When Cs2HgBr [Cmcm] is calculated with r²SCAN+SOC (remark: doubtful), the N(E) within ~0.2 eV of E_F is 0.425 states/eV per atom.
When PtVS3Te [#156] is calculated with PBEsol+SOC, the N(E) within ~0.2 eV of E_F is 0.440 states/eV per atom, the largest on-site spin moment is 1.155 μ_B and the highest atom-resolved orbital moment m_L in absolute value is 0.014 μ_B.
We ran HSE06 hybrid DFT on ZnYSi [#109] and found that its N(E) within ~0.2 eV of E_F is 0.335 states/eV per atom, its G_Hill is 67.26 GPa, its polycrystalline Young's modulus (Hill) is 161.5 GPa, its elastic stiffness coefficient c11 is 173.8 GPa, its elastic stiffness coefficient c12 is 39.78 GPa and its elastic stiffness coefficient c13 is 44.39 GPa.
When GaCu2Mg [#123] is calculated with HISS, the N(E) within ~0.2 eV of E_F is 0.220 states/eV per atom and the ⟨v_F⟩ is 12.37 10⁵ m/s.